Simulation summary

Calculations on AgAlCu4 (C2/m) with DFT-r2SCAN yield a lowest ω_opt(Γ) (< 0 if imaginary) of 108.3 cm-1. With PET-OMAD-S (machine-learned potential), we obtain for AsCd6Cs3P5Rb3 (P31m) (-2.25% uniaxial strain along [1-100], other dimensions held) a strain energy of 4.009 meV per atom and an axial stress under uniaxial loading (tensile positive) of -1.821 GPa. With DFT (LDA), we obtain for F6TlU (R-3) a magnetization M of 0.12 μ_B/atom. Calculations on Ag3Se4Zr (Pmm2) with DFT-HSE06 yield a calculated bandgap of 0.00 eV. Calculations on AgBa4NiO8 (Cmmm) (+1% uniaxial strain along [100]) with DFT-PBEsol yield a calculated bandgap of 0.00 eV. With DFT (LDA), we obtain for Ag4Au3Mg2 (C2/m) (at 20 GPa) a calculated bandgap of 0.00 eV. Calculations on AsNb3P3Ta (Cm) (at 10 GPa) with DFT-PBEsol yield a near-Fermi-level density of states (DOS, window half-width ≈ 0.2 eV) of 0.131 states/eV per atom. Calculations on Ba2LuO6Ru (P4/mmm) with SevenNet-l3i5 (machine-learned potential) yield an elastic stiffness coefficient c44 of 57.00 GPa, a ν_H of 0.274, an aggregate compressional wave velocity V_P of 5.411 km/s, a transverse wave speed c_T in a polycrystalline solid of 3.018 km/s and a Debye characteristic temperature from elastic data of 407.8 K. Calculations on AgHgIS (Pmma) (+2.4% biaxial strain in the (001) plane, other dimensions held) with DFT-r2SCAN yield an average electron effective mass of 0.27 m_0. Calculations on AgLaO4Ti (P4/nmm) (at 6 GPa) with DFT-PBEsol yield a hole effective mass (harmonic mean over directions) of 1.128 m_0. Calculations on Mg3Pb3Se2Te4 (Cm) with DFT-PBEsol yield a hole effective mass (harmonic mean over directions) of 0.427 m_0. With PET-MAD-S 1.6 (machine-learned potential), we obtain for Bi2CaTl2 (I4/mmm) (remark: without LO-TO splitting) a highest-frequency Γ mode without LO–TO splitting of 116 cm-1. With optB88-vdW, we obtain for C10H18Br2N4S2Sn (P-1) (+2.4% uniaxial strain along [010]) (remark: doubtful: the cells may differ in a second way, such as a distortion that only some of them made, so their differences needn't come from the stated change) a hole effective mass (harmonic mean over directions) of 4.304 m_0. With DFT (LDA), we obtain for Cu2GePY (I4mm) (remark: doubtful: it includes the strain energy of another functional's geometry) a formation energy from the elements of -0.62 eV atom⁻¹. With PBEsol+SOC, we obtain for NpOSe (P4/nmm) (+0.8% uniaxial strain along [100]) a largest local spin magnetic moment μ_spin of 2.802 μB and a maximum on-site orbital magnetic moment (absolute value) of 2.419 μB. Calculations on Fe6GaIn (P4/mmm) with DFT-HSE06 (remark: doubtful: it relaxed to a cell whose proportions differ from the given one's by over 8%) yield a near-Fermi-level density of states (DOS, window half-width ≈ 0.2 eV) of 0.382 states/eV per atom, a spin polarization ratio near the Fermi energy of -41.98 % and a largest local spin magnetic moment μ_spin of 3.092 μB. With DFT-r2SCAN, we obtain for Cd2HgS3 (I4/mmm) (remark: doubtful) a formation energy from the elements of -0.48 eV atom⁻¹. With HSE06+D3, we obtain for CS2 (Pbcn) (at 2 GPa) an average electron effective mass of 1.01 m_0. With DFT (LDA), we obtain for Nb2Co4Pt3 (P-3m1) (remark: doubtful: the cell is unstable against strain in DFT) an elastic stiffness coefficient c11 of 356.3 GPa, an elastic stiffness coefficient c12 of 268.7 GPa, an elastic stiffness coefficient c13 of 150.7 GPa, an elastic stiffness coefficient c33 of 451.9 GPa and an elastic stiffness coefficient c44 of 20.41 GPa. With optB86b-vdW, we obtain for C12H24N2S2 (P-1) a calculated min. direct gap of 2.057 eV. With DFT-PBEsol, we obtain for Hf4Fe4Cu2Rh2AlIn3 (Fmm2) (-0.5% biaxial strain in the (001) plane) a cell volume per atom of 15.0 Å^3/atom. Calculations on Co4HfIn4Pt4Zr3 (P-43m) (spins up-up-down-down) with DFT-HSE06 yield a calculated bandgap of 0.00 eV. With DFT-PBEsol, we obtain for SiO2 (P21) a Voigt–Reuss–Hill shear modulus of 25.72 GPa, a Hill-averaged Young's modulus of 51.80 GPa, a ν_H of 0.007, an aggregate compressional wave velocity V_P of 4.901 km/s and a transverse wave speed c_T in a polycrystalline solid of 3.453 km/s. In the lab, SiO2 (amorphous) shows a Young's modulus of 75 GPa (298 K), a longitudinal speed of sound of 5.95 km/s and a transverse speed of sound of 3.76 km/s. In the lab, SiO2 (amorphous, fused quartz) shows a shear modulus of 31 GPa (293 K). In the lab, SiO2 (amorphous, vitreous) shows a Poisson's ratio of 0.17 (298 K). With DD-PBE0, we obtain for BeCd4Te5 (I-4) a calculated bandgap of 1.82 eV. With PET-OMAD-S+D3(BJ) (machine-learned potential), we obtain for SrTl2P2 (P63/mmc) a lowest ω_opt(Γ) (< 0 if imaginary) of 16.92 cm-1. With AM05, we obtain for CGa2Ti6 (P4/mmm) a near-Fermi-level density of states (DOS, window half-width ≈ 0.2 eV) of 1.036 states/eV per atom. With MS-PBEl, we obtain for AuCu2GaS4 (I-42m) (+2% biaxial strain in the (001) plane) a cell volume per atom of 19.6 Å^3/atom. Calculations on MnPd3 (P63/mmc) with DFT-PBEsol yield a Debye characteristic temperature from elastic data of 307.2 K. Calculations on HfN4WZr2 (C2/m) with SevenNet-l3i5 (machine-learned potential) (remark: without LO-TO splitting) yield a highest-frequency Γ mode without LO–TO splitting of 530 cm-1. Calculations on S2Ti (P6_3/mmc) with LDA (VWN) yield a near-Fermi-level density of states (DOS, window half-width ≈ 0.2 eV) of 0.437 states/eV per atom. Calculations on BaMg2Hg3O6 (C2/m) with evGW0@PBEsol yield a calculated bandgap of 3.49 eV. Calculations on CuNiPdSi3Y3 (P-6) (+2.4% biaxial strain in the (0001) plane, other dimensions held) with DFT (LDA) yield a near-Fermi-level density of states (DOS, window half-width ≈ 0.2 eV) of 0.344 states/eV per atom.